Calculated properties

Q: What does r2SCAN with semicore states give for an In atom (bonded to 5 O at 2.06 to 2.23 Å) in low-density a-InGaZnO4 (ρ = 5.24 g/cm³) (no defects, quench #4) (remark: such values missed their lab check, which had only other elements; a learned potential made the glass)?
A: The ¹¹⁵In NMR quadrupolar coupling parameter C_Q is -178 MHz.